{"compound": "self-trapped holes (a peroxide at charge +2) in amorphous Ga-Zn oxide (Ga:Zn = 5:1)", "system": "on atoms within a few Å of an O site at the top of the valence band, originally bonded to Ga at 1.75 Å, Ga at 1.79 Å", "method": "HSE06", "remark": "a learned potential made the glass; not checked against measurements, and a related check on crystals missed; one site in one model", "trap depth E_c − E_t (+2/0) [eV]": 2.45, "trap level E_t − E_v (+2/0) [eV]": 0.87}
{"compound": "a-InGaZnO (In:Ga:Zn = 1:3:6)", "system": "O atom (bonded to 2 Ga and 1 Zn at 1.79 to 2.34 Å), defect-free, quenched sample 2", "method": "r²SCAN with semicore states", "remark": "such values missed their lab check; a learned potential made the glass", "¹⁷O quadrupole coupling constant (C_Q) [MHz]": 4.75}
{"compound": "wurtzite AlN with Sc on 50% of the cation sites, with the dopants filling adjacent basal planes in turn", "system": "stress-free, Al24Sc24N48 cell", "method": "r²SCAN+rVV10", "remark": "this method missed its lab check", "ε_xx^∞ (x ⊥ c)": 5.39, "optical dielectric constant along the c-axis": 5.33}
{"compound": "amorphous ternary oxide containing indium and gallium in a mole ratio of 1 to 5", "system": "O atom (bonded to 3 Ga at 1.78 to 1.99 Å), defect-free, quenched sample 2", "method": "LAK on r²SCAN geometries", "remark": "such values missed their lab check; a learned potential made the glass", "¹⁷O quadrupole coupling constant (C_Q) [MHz]": 5.56}
{"compound": "amorphous In-Zn oxide (In:Zn = 1:2)", "system": "Zn atom (bonded to 3 O; 3.28 Å from the defect) at interstitial H (charge +1; as a hydroxyl; nearest metals Zn at 2.3 Å, In at 2.6 Å, In at 2.8 Å, In at 2.9 Å and Zn at 3.2 Å)", "method": "r2SCAN", "remark": "such values missed their lab check; a learned potential made the glass", "⁶⁷Zn quadrupole coupling C_Q (eQV_zz/h) [MHz]": 54.4, "EFG asymmetry parameter η": 0.24}
{"compound": "gaseous CCl2I2", "system": "name: dichlorodiiodomethane", "method": "B2GP-PLYP-D3(BJ)//ωB97X-D3(BJ)", "vertical ionisation energy (VIE) [eV]": 9.24}
{"compound": "the reaction Al(C2H5)2(EtCp)* → Al(C2H5)(EtCp)* + C2H5* on Al/Ni-terminated NiAl(110)", "method": "harmonic transition-state theory on RPBE//rev-vdW-DF2", "remark": "the path may not begin at the reactant's pose", "300 °C reverse rate constant per site at unit coverages, log10(k/s⁻¹)": 7.8, "log10 of the reactive sticking coefficient at 300 °C": -13.8}
{"compound": "thermal ALD of NiSi2 on Si-terminated NiSi2(111) from Ni(PF3)4, then SiH4, then H2", "system": "doses: 10 Pa for 2 s then 100 Pa for 10 s then 100 Pa for 10 s, with 5 s purges", "method": "a mean-field microkinetic model on rev-vdW-DF2 (worse than guessing on published processes)", "remark": "this model missed its lab check; no growth of NiSi2; that may be false, as this functional puts deposition too far uphill", "net number of Ni atoms deposited per unit area per cycle at 100 °C [atoms/nm²]": 0.00, "net number of Si atoms deposited per unit area per cycle at 100 °C [atoms/nm²]": 0.00, "net number of Ni atoms deposited per unit area per cycle at 200 °C [atoms/nm²]": 0.00, "net number of Si atoms deposited per unit area per cycle at 200 °C [atoms/nm²]": 0.00, "net number of Ni atoms deposited per unit area per cycle at 300 °C [atoms/nm²]": 0.00, "net number of Si atoms deposited per unit area per cycle at 300 °C [atoms/nm²]": 0.00}
{"compound": "a-HfO₂ (6.7 OH/nm²)", "system": "reaction MoO2Cl2 → MoO2Cl* + Cl* at a full inhibitor layer of (dimethylamino)trimethylsilane (bound by SiMe3(NMe2) + H* → SiC3H9* + C2H7N; 2.5 per nm²), less one molecule per cell,, 1.19 nm² cell, gas at 10 Pa", "method": "transition-state theory on r²SCAN+rVV10", "remark": "not checked against measurements; from a constrained structure, not a true saddle; one patch of a glass that a learned potential made; the product can fall back, so it assumes a further step that takes 1 s; with estimated vibrations", "log10(r_net / s⁻¹) per site at 250 °C, competing reactions neglected": 2.0, "log10(r_net / s⁻¹) per site at 400 °C, competing reactions neglected": -0.8, "log10(r_net / s⁻¹) per site at 550 °C, competing reactions neglected": -3.1}
{"compound": "H_O (one H on an O site) in amorphous In-Ga-Zn oxide with In:Ga:Zn = 10:1:1", "system": "mean over sites", "method": "DD-PBE0", "remark": "a learned potential made the glass; not checked against measurements; leaves out levels buried in the valence band, so may be too shallow; some of its traps are shallow in r2SCAN, and may ionise in a larger cell", "occupied Kohn–Sham defect level relative to the CBM, q = -1 [eV]": -1.14}
{"compound": "gas-phase dissociation Zr(OtBu)2 → Zr(OtBu) + OtBu", "method": "B2GP-PLYP-D3(BJ)//ωB97X-D3(BJ)", "remark": "not checked against measurements; spin-contaminated", "BDE(0 K) [eV]": 5.14}
{"compound": "gas-phase dissociative ionization e⁻ + MoCp(allyl)(CO)2 → Mo(allyl)(CO)2 + Cp⁺ + 2 e⁻", "method": "ωB97M-V//ωB97X-D3(BJ)", "remark": "not checked against measurements; a ground state's spin is unsure", "thermochemical reaction threshold ΔE(0 K) [eV]": 13.18}
{"compound": "dissociative ionization of gas-phase AsO₂Br by electron impact to give AsOBr⁺ + O + 2e⁻", "method": "r²SCAN-D4//ωB97X-D3(BJ)", "remark": "not checked against measurements", "thermochemical reaction threshold ΔE(0 K) [eV]": 13.32}
{"compound": "*AlH₃F + *RuF₄ → *RuHF₄ + *AlH₂F on Al-terminated RuAl(100)", "method": "harmonic transition-state theory on RPBE//rev-vdW-DF2", "remark": "the barrier may be too low, as DFT didn't follow the whole path", "log10(k_f/s⁻¹) at 200 °C, per site at unit coverages": -6.3, "log10(k_f/s⁻¹) at 300 °C, per site at unit coverages": -2.8, "log10(k_f/s⁻¹) at 400 °C, per site at unit coverages": -0.4, "300 °C reverse rate constant per site at unit coverages, log10(k/s⁻¹)": 3.5}
{"compound": "wurtzite Al0.75Sc0.25N with As on 4.17% of the anion sites", "system": "stress-free, one quasi-random Al36Sc12N46As2 cell", "method": "PBEsol", "open-circuit LA velocity along c, v_L^D [km s⁻¹]": 9.00}
{"compound": "zinc-blende SiGe", "space_group": "F-43m", "system": "C on Si's site next to a vacancy of Si, an ordered alloy, charge -1, spin 1/2, about Cs symmetry, nucleus: Ge with 1 C at 2.09 Å and 2 Si at 2.50 to 2.51 Å, 3.53 Å from the atom with the most spin", "method": "HSE06", "remark": "the ground state is unsure; may be spin-contaminated; rough, as it's sensitive to the k-mesh; the isotropic part lacks core polarization", "smallest-magnitude principal value of the ⁷³Ge hyperfine tensor [MHz]": 139, "⁷³Ge hyperfine principal value A_2 (ordered by magnitude) [MHz]": 140, "principal component of A(⁷³Ge) with the largest absolute value [MHz]": 174}
{"compound": "amorphous WO₃ with an OH density of 4.1 nm⁻², as a model of native W oxide", "system": "reaction BuPO3H2 → O2P(OH)Bu* + H* (by O-H scission; BuPO3H2 = butylphosphonic acid), 1.46 nm² cell", "method": "r²SCAN+rVV10", "remark": "this method missed its lab check on barriers; a lower path may exist; one patch of a glass that a learned potential made", "activation energy from the adsorbed state [eV]": 0.42, "E_TS relative to the separated reactants [eV]": -1.24}
{"compound": "isolated neutral V–Rb diatomic system", "system": "lowest electronic state found, spin-unrestricted", "method": "scalar-relativistic MP2", "remark": "unlike r2SCAN's", "N_α − N_β at R = 1 Å": 2}
{"compound": "the gas-phase ion-pair formation e⁻ + Ni(CO)3(N2) → Ni(CO)3⁻ + N2⁺ + e⁻", "method": "ωB97M-V//ωB97X-D3(BJ)", "remark": "not checked against measurements", "thermochemical reaction threshold ΔE(0 K) [eV]": 15.25}
{"compound": "ZnTe", "space_group": "F4̄3m, #216", "system": "antiphase domain boundary on (110), after sliding sideways from the ideal structure, under 2% compressive biaxial strain in the plane, repeated every 31 Å", "method": "r2SCAN", "remark": "not checked against measurements", "theoretical bandgap narrowing [eV]": 1.097, "ΔE_v relative to the perfect crystal [eV]": 0.362, "ΔE_c relative to the perfect crystal (positive = higher in energy) [eV]": -0.735}
{"compound": "neutral complex [Co(H₂P₂O₇)(H₂O)₄] in water", "system": "octahedral, quartet, ligand bound by 2 phosphoryl O, protonated at phosphoryl O ×2; ligand, in any protonation state: pyrophosphate", "method": "B3LYP-D4/C-PCM with 12 explicit outer waters", "mean Co–O_phosphoryl distance [Å]": 2.111, "average Co–OH₂ bond length [Å]": 2.145, "no. of H-bonds donated to outer H₂O": 8, "number of hydrogen bonds donated to the solute by outer-shell water molecules": 6}
{"compound": "wurtzite Al0.75Sc0.25N with Ga on 8.33% of the cation sites", "system": "(0001) film at -3% biaxial strain, one quasi-random Al32Sc12Ga4N48 cell, single domain", "method": "r²SCAN+rVV10", "clamped-ion piezoelectric stress constant e33 [C m⁻²]": -0.73, "internal-strain contribution to the piezoelectric constant e33 [C m⁻²]": 2.02, "clamped-ion C33 [GPa]": 440}
{"compound": "gas-phase dissociative electron attachment e⁻ + TiCp2Cl → TiCpCl⁻ + Cp", "method": "ωB97M-V//ωB97X-D3(BJ)", "remark": "not checked against measurements; a ground state's spin is unsure", "thermochemical reaction threshold ΔE(0 K) [eV]": 3.09}
{"compound": "Ti(CH₂)(ads) on Al₃Ti(110) with Al termination", "method": "r²SCAN+rVV10//rev-vdW-DF2", "remark": "the same calculation in rev-vdW-DF2 missed its lab check; the program warned about an electronic state", "formation energy with Ti(s), CH₄(g) and H₂(g) as reference states [eV]": 0.90}